AlAs₄In₃ (P4̄3m, #215), erbium atom occupying an indium lattice site, alloy with an ordered atomic arrangement
functional: HSE
stable dopant charge state q (the only one): 0.00 e

monoclinic BiSbTe3 (P2/m), B at the Bi position (B_Bi), ordered alloy
functional: HSE
remark: a further charge may be stable; this method missed its lab check
stable dopant charge state q (the only one): 0.00 e